At the DFT (r2SCAN) level, LaIr3AuB in P6/mmm shows a mean Bader basin volume V_Bader of La of 19.4 Å^3, a mean Bader basin volume V_Bader of Ir of 18.1 Å^3, a mean Bader basin volume V_Bader of Au of 19.1 Å^3 and a mean Bader basin volume V_Bader of B of 6.1 Å^3.

According to DFT (r2SCAN), AuPd2Y3 in P4/mmm, #123 has an Y 4d PDOS at EF (states/eV/Y atom) of 0.72, a Pd 4d PDOS at EF (states/eV/Pd atom) of 0.19 and an Au 5d PDOS at EF (states/eV/Au atom) of 0.095.

According to DFT (r2SCAN), AuNiNb2 in P4/mmm, #123 has a ⟨q_Bader⟩(Nb) of 0.87 e, a ⟨q_Bader⟩(Ni) of -0.42 e and a ⟨q_Bader⟩(Au) of -1.32 e.

According to DFT (r2SCAN), Mo3Ta in Immm, #71 has a second-order elastic constant C44 of 150 GPa, a second-order elastic constant C55 of 93.8 GPa and a second-order elastic constant C66 of 95.6 GPa.